When the reaction Mo(N(CH3)2)4* → Mo(N(CH3)2)3* + N(CH3)2* on Si-terminated tetragonal MoSi2(112) precovered with 4.8 I per nm² (1.65 nm² cell) is calculated with rev-vdW-DF2 (remark: this method missed its lab check on clean surfaces' barriers; the surface itself rearranges; the layer rearranges into a higher form than its reference, and a lower one may exist; any barrier to entering the layer is left out; only an estimate, as no saddle converged), the energy of the transition state relative to the gas-phase reactant is -0.24 eV. When the reaction Ru(acac)2(CO)2* → Ru(acac)2(CO)* + CO* on Al/Ru-terminated RuAl(110) (acac: acetylacetonate) is calculated with RPBE//rev-vdW-DF2, the energy of the transition state relative to the gas-phase reactant is 0.31 eV. We ran optB88-vdW//rev-vdW-DF2 on the reaction RhH(CO)4* → Rh(CO)4* + H* on Rh(111) precovered with 7.9 O per nm² (1.01 nm² cell) (remark: the same calculation in rev-vdW-DF2 missed its lab check on clean surfaces' barriers; the layer rearranges into a higher form than its reference, and a lower one may exist; the search may have missed a lower arrangement of the layer; the saddle is mainly another motion than the bond's breaking) and found that its energy of the transition state relative to the gas-phase reactant is -1.47 eV. When the reaction Ru(C6H6)(chd)* → Ru(cyclo[CH2CHCHCHCHCH])(C6H6)* + H* on Ru(10-15) precovered with 5.9 CO per nm² (1.69 nm² cell, chd: 1,3-cyclohexadiene) is calculated with r2SCAN+rVV10//rev-vdW-DF2 (remark: the same calculation in rev-vdW-DF2 missed its lab check on clean surfaces' barriers; any barrier to entering the layer is left out), the energy of the transition state relative to the gas-phase reactant is -4.05 eV. When the reaction Ir(acac)3* → Ir(CH3C(O)CC(CH3)O)(acac)2* + H* on Ir(211) precovered with 5.5 NH per nm² (1.82 nm² cell, acac: acetylacetonate) is calculated with r2SCAN+rVV10//rev-vdW-DF2 (remark: the same calculation in rev-vdW-DF2 missed its lab check on clean surfaces' barriers; the layer rearranges into a higher form than its reference, and a lower one may exist; the search may have missed a lower arrangement of the layer; any barrier to entering the layer is left out), the energy of the transition state relative to the gas-phase reactant is -1.12 eV. We ran rev-vdW-DF2 on the reaction Si3H8* → SiH3SiHSiH3* + H* on Ni-terminated δ-Ni2Si(100) (axes b < a < c) precovered with 2.9 CH2CHCH2 per nm² (cell cross-section 1.05 nm^2) (remark: this method missed its lab check on clean surfaces' barriers; the layer rearranges into a higher form than its reference, and a lower one may exist) and found that its energy of the transition state relative to the gas-phase reactant is -1.89 eV and its energy of the transition state less that on the clean surface, both relative to the gas is 1.11 eV. We ran RPBE//rev-vdW-DF2 on the reaction Si3H8* → SiH3SiH2SiH2* + H* on Si-terminated NiSi2(111) precovered with 15.6 Ni per nm² (1.15 nm² cell) and found that its energy of the transition state relative to the gas-phase reactant is -1.55 eV. We ran optB88-vdW//rev-vdW-DF2 on the dissociation of adsorbed MoCl5 into adsorbed MoCl4 and Cl on Al-precovered Mo(321) (5.4 Al atoms per nm²) (cell cross-section 1.11 nm^2) (remark: the same calculation in rev-vdW-DF2 missed its lab check on clean surfaces' barriers) and found that its energy of the transition state relative to the gas-phase reactant is -4.81 eV. We ran r2SCAN+rVV10//rev-vdW-DF2 on the reaction Al(CH3)2Cl* → Al(CH3)2* + Cl* on Al-terminated γ-TiAl(110) precovered with 6.6 I per nm² (cell cross-section 1.37 nm^2) (remark: the same calculation in rev-vdW-DF2 missed its lab check on clean surfaces' barriers; the surface itself rearranges; the layer rearranges into a higher form than its reference, and a lower one may exist; may include a further rebuilding of the surface; any barrier to entering the layer is left out; the slab's lower magnetic state isn't used) and found that its energy of the transition state relative to the gas-phase reactant is -0.12 eV. When the reaction vtms* → Si(CH3)3* + CH2CH* on Al/Cu-terminated θ-CuAl2(101) (vtms: vinyltrimethylsilane, SiC5H12) is calculated with RPBE//rev-vdW-DF2 (remark: the surface itself rearranges), the energy of the transition state relative to the gas-phase reactant is 1.55 eV. When the splitting of Al(CH3)3* into Al(CH3)2* and CH3* on the aluminum-terminated (110) face of Al3Ti already carrying 6.4 adsorbed iodine atoms per square nanometer (cell cross-section 1.4 nm^2) is calculated with RPBE//rev-vdW-DF2 (remark: the layer has a lower arrangement that the search missed; the layer rearranges into a higher form than its reference, and a lower one may exist), the energy of the transition state relative to the gas-phase reactant is 1.53 eV. When the reaction Pt(CH3)3(Cp)* → Pt(CH3)3* + (Cp)* on Si-terminated PtSi(011) (axes b < a < c) precovered with 5.7 Cl per nm² (cell cross-section 1.58 nm^2) is calculated with RPBE//rev-vdW-DF2 (remark: the surface itself rearranges; the layer rearranges into a higher form than its reference, and a lower one may exist; DFT didn't follow the whole path), the energy of the transition state relative to the gas-phase reactant is 2.29 eV. When SiHCl3* dissociation to SiCl3* + H* on the (110) face of Si-terminated Mo3Si carrying 3.0 CO per nm² (cell cross-section 1.35 nm^2) is calculated with RPBE//rev-vdW-DF2 (remark: any barrier to entering the layer is left out), the energy of the transition state relative to the gas-phase reactant is 0.52 eV. We ran RPBE//rev-vdW-DF2 on SiBr2I2* → SiBrI2* + Br* on the Si/Ti-terminated C54-TiSi2(131) surface (lattice parameters a < b < c) (remark: it probably has a faster way to split; an earlier saddle may be higher; a reactant or product has no intact minimum) and found that its energy of the transition state relative to the gas-phase reactant is -1.07 eV. When the reaction RhCl(CO)2* → Rh(CO)2* + Cl* on Al/Rh-terminated RhAl(110) precovered with 5.9 Cl per nm² (cell cross-section 1.01 nm^2) is calculated with rev-vdW-DF2 (remark: this method missed its lab check on clean surfaces' barriers; the saddle has no imaginary mode on a rigid slab; the top lies below the separated reactants or products), the energy of the transition state relative to the gas-phase reactant is -2.15 eV. When the reaction SiCl4* → SiCl3* + Cl* on Si-terminated tetragonal WSi2(112) precovered with 4.8 CH3 per nm² (cell cross-section 1.24 nm^2) is calculated with RPBE//rev-vdW-DF2 (remark: only an estimate, as no saddle converged), the energy of the transition state relative to the gas-phase reactant is 2.45 eV.